Crystal	Space group	System	Method	Remark	Result
a-InGaZnO (In:Ga:Zn = 1:1:2)	-	O atom (bonded to 2 In and 1 Ga; 3.78 Å from the defect) at an O vacancy holding two H (charge 0; as two H on metals; the missing O was bonded to 2 In and 2 Zn; nearest metals Zn at 1.8 Å, In at 2.2 Å, In at 2.4 Å, Zn at 2.6 Å and Ga at 3.3 Å)	DFT (r2SCAN)	such values missed their lab check; a learned potential made the glass; the sign means little, as η is near 1	C_Q(¹⁷O) 4.08 MHz; quadrupolar asymmetry parameter ηQ 0.91
SrTiO3 (perovskite, 8 f.u. cell, 1 Pb in place of Sr)	-	at equilibrium lattice parameters	DFT (LDA)	not checked against measurements	energy of formation from the perovskites, 0.875 SrTiO3 + 0.125 PbTiO3 7.1 meV per formula unit
gaseous SeMe(OSiMe3)	-	name: methyl(trimethylsiloxo)selenium	binary-encounter-Bethe (BEB) theory on G0W0 levels//ωB97X-D3(BJ)	this method missed its lab check	peak total electron-impact ionisation cross-section 22.2 Å²
aqueous half-reaction [TiOCl4]²⁻ + H2O + H⁺ + e⁻ ⇌ [TiCl4(OH)(H2O)]²⁻	-	-	PBE0-D3(BJ)/SMD//B3LYP-D4 with no outer waters	the same calculation in ωB97M-V/SMD missed its lab check; the method's mean absolute error on like measurements is 0.38 V	standard redox potential (vs. SHE) -0.22 V
orthorhombic Sb2Se3	Pnma	Ag on Sb's site, on the 4c site with 6 Se neighbours at a mean 2.95 Å, with the pure elements as reservoirs	rev-vdW-DF2 with HSE06 band edges	a lower state may be missing; not checked against measurements	formation energy (EF = Eg/2) 0.84 eV; favoured charge state with the Fermi energy at the middle of the band gap -2 e
decomposition of ScI3* to ScI2* + I* over Al/Sc-terminated Al3Sc(111) in the presence of coadsorbed CH3CH(CH2)CH3 (3.4 nm⁻²)	-	1.16 nm² surface supercell	optB88-vdW//rev-vdW-DF2	the same calculation in rev-vdW-DF2 missed its lab check on clean surfaces' barriers; the barrier may be too high, as the path starts above the reactants' lowest state; the saddle has no imaginary mode on a rigid slab; the layer rearranges into a higher form than its reference, and a lower one may exist	transition-state destabilization relative to the clean surface, both energies referenced to the gas (positive = less stable) 2.11 eV
a-InGaZnO (In:Ga:Zn = 3:1:1)	-	In atom (neighbours O at 2.11, 2.15, 2.29, 2.34 and 2.60 Å; H at 1.94 Å; nearest metal Ga at 3.38 Å; 1.94 Å from the defect) at an O vacancy holding two H (charge 0; as two H on metals; the missing O was bonded to 4 In; nearest metals In at 2.1 Å, In at 2.2 Å, In at 2.4 Å, In at 2.6 Å and In at 3.8 Å)	LAK on r2SCAN geometries	such values missed their lab check, which had only other elements; a learned potential made the glass; the structure isn't a minimum in HSE06	¹¹⁵In NMR quadrupolar coupling parameter C_Q -247 MHz; quadrupolar asymmetry parameter ηQ 0.78
alpha-quartz silica	P3_221	(Cu(i) + Mg(Si)) complex, charge +2, spin 3/2, about C1 symmetry, nucleus: Cu with 3 O at 1.85 to 1.94 Å, part of the defect, 3.95 Å from the atom with the most spin	DD-PBE0 on HSE06 geometries	-	Voronoi spin population of the atom 0.844 electrons
a-InZnO (In:Zn = 1:3)	-	54 Zn atoms, pristine structure from quench run 7	DFT (r2SCAN)	not checked against measurements; a learned potential made the glass	initial-state Zn 1s core-electron binding energy (CEBE) relative to the mean of all Zn atoms, averaged across the 45 with bonds to 4 O -0.01 eV; initial-state Zn 1s core-electron binding energy (CEBE) relative to the mean of all Zn atoms, averaged across the 8 with bonds to 5 O -0.06 eV
acac loss from adsorbed Ir(acac)(CO)2, giving Ir(CO)2* and acac*, over Ir(111) at a precoverage of 5.6 CO per nm²	-	1.61 nm² cell, acac: acetylacetonate	RPBE//rev-vdW-DF2	DFT didn't follow the whole path; it binds differently on the clean surface	transition-state destabilization relative to the clean surface, both energies referenced to the gas (positive = less stable) 1.72 eV
bare RuAl(110)	-	ordered monolayer of the carboxylic acid C9H18O2 (R-COOH → RCOO* + ½ H2, R = octyl), 3.19 molecules per nm², 2 per cell	rev-vdW-DF2	this kind of calculation missed its lab check; r2SCAN+rVV10's magnetism here may be an artefact	monolayer height, measured from the uncoated surface's highest atom to the molecules' highest atom with H omitted 8.9 Å
hydroxylated monoclinic HfO2(001), with 7.6 bridging OH per nm²	-	band of the antisymmetric Hf-O stretch of OH bonded to two Hf (one mode per cell) at the reacting site after the step O-H* + O-MoO2Cl* → (O)2MoO2* + HCl (earlier: MoO2Cl2 binds at O-H and loses Cl as HCl), 1.1 nm² cell	r2SCAN+rVV10	the product may have lower forms	average length of the stretching bonds 2.045 Å; interatomic force constant along the bond axis, from the Cartesian Hessian 10.1 eV/Å²
clean TiN(111) surface with titanium termination	-	etch step CHF3(g) → CHF2 (on 3 Ti) + F (on 3 Ti) (CHF3 breaking its C-F bond), surface unit cell of 0.93 nm²	rev-vdW-DF2//r2SCAN+rVV10	not checked against measurements; its electronic state is in doubt; r2SCAN+rVV10's magnetism here may be an artefact	E_ads of the reactant prior to reaction (more negative = stronger binding) -0.17 eV; reaction energy relative to the separated reactants -3.54 eV
elementary step *MoO2Br2 → *MoO2Br + *Br on tetragonal-phase MoSi2(110) with mixed Mo/Si termination	-	-	harmonic transition-state theory on rev-vdW-DF2	this method missed its lab check on barriers; it probably has a faster way to split	lg(k_fwd/s⁻¹) at 200 °C 11.0; lg(k_fwd/s⁻¹) at 300 °C 11.4; lg(k_fwd/s⁻¹) at 400 °C 11.6; log10 of the site-normalized backward rate constant in s⁻¹ at unit coverages, 300 °C 10.7; log10 of the reactive sticking coefficient at 300 °C 0.0
a-InGaO (In:Ga = 1:2)	-	O atom (neighbours Ga at 1.75 Å (which has 3 O), In at 2.15 Å (5 O), In at 2.26 Å (7 O); 2.79 Å from the defect) at an O vacancy (charge +2; the missing O was bonded to 2 Ga; nearest metals Ga at 2.2 Å, Ga at 2.7 Å, Ga at 2.9 Å, In at 3.4 Å and In at 3.5 Å)	HSE06 ΔSCF on r2SCAN geometries	not checked against measurements; a learned potential made the glass; without the cell's charged background, about 0.2 eV higher per unit of positive charge	O 1s core-level binding energy shift relative to the O average in the defect-free film 0.26 eV
P21/c ZrO2 with 6.25% of the cations replaced by Mg and 6.25% by Mo	-	zero stress, one Zr28Mg2Mo2O64 special quasirandom structure (SQS)	r2SCAN+rVV10	-	mean Bader charge on Mg atoms 1.77 e; mean Bader charge on Zr atoms 2.68 e; mean Bader charge on Mo atoms 2.86 e; mean Bader charge on O atoms -1.32 e